Calculated properties

Calculations on Cs2LiIrC6N6 (Fm-3m) with mBJ (remark: doubtful) yield an electron effective mass m* of 1.83 m_e.
Calculations on Ta2Nb2CN3 (P4/mmm) (at 8 GPa) with DFT-r2SCAN yield an a-axis lattice constant of 4.392 Å, a lattice constant c of 4.388 Å, a crystal density of 11.81 g cm⁻³, a mean nearest-neighbour distance of 2.194 Å, a shortest center-to-vertex distance in the Ta coordination polyhedron of 2.194 Å and a maximum first-shell bond length around tantalum of 2.196 Å.
With DFT-PBEsol, we obtain for Ge3Si3N8 (R3) ((10-10) plane strained biaxially by +1%) a volume of 11 Å³ per atom.
Calculations on GdYAs2 (R-3m) with PBEsol+U yield a theoretical band gap Eg of 0.0 eV.
Calculations on CsKNb2O6 (P4/mmm) with TPSS yield a theoretical band gap Eg of 1.5 eV.
With PBE+SOC, we obtain for Nb2AsP (Imm2) (+1% biaxial strain in the (100) plane) a N(E) within ~0.2 eV of EF of 0.180 states/eV per atom.
Calculations on TcN (P63/mmc) with vdW-DF2 yield a formation energy of 0.0 eV/atom.
With DFT-PBEsol, we obtain for nickel trialuminide (R-3m) ((0001) plane strained biaxially by -1.5%) a volume of 14 Å³ per atom.
Calculations on BiCuSeO (P4/nmm) with PET-MAD-S 1.6 (machine-learned potential) yield a volume of 17 Å³ per atom.
With PBE+D3(BJ), we obtain for TiPt3SSe7 (Pm) (+1.6% uniaxial strain along [010]) (remark: doubtful: it relaxed to a cell whose proportions differ from the given one's by over 8%) a volume of 20 Å³ per atom.
Calculations on SnGe7 (Cm) (under 1 GPa) with DFT-PBE yield an a-axis lattice constant of 13.70 Å, a unit-cell parameter b of 4.131 Å, a lattice constant c of 7.169 Å, a crystal density of 5.213 g cm⁻³, a mean nearest-neighbour distance of 2.499 Å and a shortest center-to-vertex distance in the Sn coordination polyhedron of 2.609 Å.
With PET-OMat-S (machine-learned potential), we obtain for tetragonal zirconium(IV) oxide (under uniaxial strain of -1% in the [110] direction) an E(ε) − E(0) of 1.439 meV per atom and a tension-positive uniaxial stress of -3.950 GPa.
Calculations on LiInCl4 (R-3m) (under 2 GPa) with HSE06@PBE yield a theoretical band gap Eg of 3.4 eV.
With PBE+D3(BJ), we obtain for Ga2TeSe (Cm) a N(E) within ~0.2 eV of EF of 0.016 states/eV per atom.
With WC, we obtain for Pb2SiC (Cm) a N(E) within ~0.2 eV of EF of 0.364 states/eV per atom.
Experiment gives C (Fd-3m) a hole mass of 1.1 m_e (diamond, single crystal, 1e+16 carriers per cm³, 300 K, type IIb, p-type, optical). Calculations on carbon (Fd-3m) with DFT (LDA) yield a hole effective mass (harmonic mean over directions) of 0.348 m_e.
Calculations on double perovskite La2CrFeO6 (R-3) (under uniaxial strain of -3% in the [0001] direction) with MACE-MPA-0 (machine-learned potential) (remark: not the ground state) yield an E(ε) − E(0) of 7.075 meV per atom and a tension-positive uniaxial stress of -6.003 GPa.
Calculations on ScBP2 (P3m1) with DFT-r2SCAN yield a volume of 16 Å³ per atom.
Calculations on a two-dimensional structure of HfPt2SSe5 (+2% uniaxial strain along the shortest lattice vector) with DFT-r2SCAN (remark: doubtful) yield a CBM depth below vacuum of 4.8 eV.
Calculations on CoNiGeSi (P2_1) with DFT-PBEsol yield a N(E) within ~0.2 eV of EF of 0.443 states/eV per atom.
With DFT-PBE, we obtain for HfNiSi2 (Pmm2) (under 20 GPa) a theoretical band gap Eg of 0.0 eV.
When Pd (Fm-3m) is measured, the density is 12.02 g/cm³ (wrought metal) and a = 3.89 Å (fcc). Calculations on palladium with DFT-PBEsol yield a crystal density of 12.10 g cm⁻³, a mean nearest-neighbour distance of 2.743 Å, an a-axis lattice constant of 3.880 Å and an average of the 12 shortest interatomic distances from the Pd site of 2.743 Å.
Calculations on ThRu2 (Fd-3m) ((001) plane strained biaxially by -1%) with DFT-PBEsol yield an E(ε) − E(0) of 0.270 meV per atom and a mean biaxial stress (tension positive) of -0.407 GPa.
Measurements on Bi (rhombohedral, R-3m) find a highest zone-centre phonon of 90 cm⁻¹ (single crystal, 300 K, Raman scattering). Calculations on elemental bismuth (I4_1/amd) with PET-OMAD-S (machine-learned potential) (remark: without LO-TO splitting) yield a highest optical phonon frequency at Γ of 74 cm-1.